According to r²SCAN+rVV10, UPo₃ (P2₁/m, monoclinic) has a sizes of spin moments (with spin-orbit coupling, U) of 2.13 μB.

According to r²SCAN+rVV10, Fr2NpO3 (Cmc21) has a sizes of spin moments (with spin-orbit coupling, Np) of 2.17 μB.

According to DFT (r2SCAN), HfMnAl₂ (Cmcm, orthorhombic) has a sizes of spin moments (with spin-orbit coupling, Hf) of 0.19 μB, a sizes of spin moments (with spin-orbit coupling, Mn) of 3.11 μB and a net spin moment (with spin-orbit coupling) of 2.81 μB per formula unit.

According to r²SCAN+U, NaCrSnF6 (P-31c) has a sizes of spin moments (with spin-orbit coupling, Cr) of 2.42 μB and a net spin moment (with spin-orbit coupling) of 3.00 μB per formula unit.